formula  symmetry  case  theory  remark  result
TiAlN2  I41/amd  Ag on Ti's site, an ordered alloy  RPBE on r²SCAN geometries  not checked against measurements  solution energy of Ag relative to bulk Ag and bulk Ti 6.14 eV
titanium trialuminide  I4/mmm, tetragonal  zinc-on-aluminum substitution, most favorable crystallographically distinct site  optB86b-vdW on r²SCAN geometries  not checked against measurements  solution energy of Zn relative to bulk Zn and bulk Al 0.49 eV
extra potassium atom in CH$_{2}$-bridged organosilicate glass (SiCOH) with a CH$_{2}$ bridge fraction of 0.25  -  in charge state +1, E$_{F}$ = (E$_{VBM}$ + E$_{CBM}$)/2, averaged over the most favourable site per cell  DD-PBE0 on r²SCAN geometries  not checked against measurements; the glass is a bond-switching model  incorporation energy relative to an isolated K atom -2.69 eV
an extra K atom in hydrogenated amorphous silicon, with 10% H  -  charge +1, Fermi level at mid-gap, mean over cells' lowest sites  DFT (r2SCAN)  not checked against measurements; a learned potential made the glass; the glass settled further in some cells  formation energy in the K-rich limit (bulk K reference) -1.42 eV; incorporation energy relative to an isolated K atom -2.27 eV
BSG (Si$_{30}$B$_{8}$O$_{72}$, B:Si = 4:15)  -  one H2 molecule, min.-energy site, 1 cell, d(center–nearest atom) = 2.98 Å in pristine glass, min. contact d(H···O) = 2.68 Å  PBE0-D3(BJ) on r²SCAN+rVV10 geometries  not checked against measurements; the glass is a bond-switching model  E(host + dissolved gas) − E(host) − E(free gas) -0.15 eV
porous organosilicate glass (SiCOH) with a CH3:Si ratio of 2:3 (Si$_{27}$C$_{18}$O$_{45}$H$_{54}$ model)  -  one H2O molecule, min.-energy site, 1 cell, d(center–nearest atom) = 2.69 Å in pristine glass, min. contact d(H···O) = 1.99 Å  r²SCAN on r²SCAN+rVV10 geometries  not checked against measurements; the glass is a bond-switching model  E(host + dissolved gas) − E(host) − E(free gas) -0.31 eV
an extra Bi atom in hydrogenated amorphous silicon carbonitride (SiCN:H) with 39% H  -  charge -1, Fermi level at mid-gap, mean over cells' lowest sites  DFT (r2SCAN)  not checked against measurements; the glass is a bond-switching model  formation energy in the Bi-rich limit (bulk Bi reference) 1.95 eV; incorporation energy relative to an isolated Bi atom -0.33 eV
borophosphosilicate glass (Si$_{28}$B$_{6}$P$_{4}$O$_{75}$, B:P:Si = 3:2:14)  -  one Xe atom, min.-energy site, 1 cell, d(center–nearest atom) = 3.08 Å in pristine glass, min. contact d(Xe···O) = 3.29 Å  rev-vdW-DF2 on r²SCAN+rVV10 geometries  not checked against measurements; the glass is a bond-switching model  E(host + dissolved gas) − E(host) − E(free gas) -0.02 eV